When Cs₂CdGeTe₄(100) in I-42m, tetragonal (t_film = 18.0 Å) is calculated with TM (remark: doubtful: it includes the strain energy of another functional's geometry), the surface energy is 0.2 J/m2.